Computed values

Bi₂InLi₃ (space group I4̄2d)
functional: r2SCAN+rVV10
magnetic moment: 0.00 μB/atom

Ta₂ThSrO₈ (space group C2)
functional: r²SCAN
magnetic moment: 0.00 μB/atom

MoTiB₄ (space group P6/mmm)
functional: r²SCAN
magnetic moment: 0.00 μB/atom

perovskite KCuF3 (space group I4/mcm)
functional: r²SCAN
magnetic moment: 0.00 μB/atom

V2Co3Sn2 (space group R3m)
functional: r²SCAN
remark: the magnetic order is undecided
magnetic moment: 0.43 μB/atom

GaRhMg (space group P3̄m1)
functional: r²SCAN
magnetic moment: 0.00 μB/atom

Al₁₄Zn₃Ta₂Si (space group R3̄m)
functional: r²SCAN
magnetic moment: 0.00 μB/atom

LiSbO₃ (space group R3̄)
functional: r²SCAN
magnetic moment: 0.00 μB/atom

MnCN₂ (space group P6₃/mmc)
functional: r²SCAN
magnetic moment: 0.00 μB/atom

Rh₅Si₃ (space group Pbam)
functional: r²SCAN
magnetic moment: 0.00 μB/atom

Co3TiO8 (space group P21/c)
functional: r2SCANh
remark: the magnetic order is undecided
magnetic moment: 0.25 μB/atom

CdP₂ (space group I4₁22)
functional: r²SCAN
magnetic moment: 0.00 μB/atom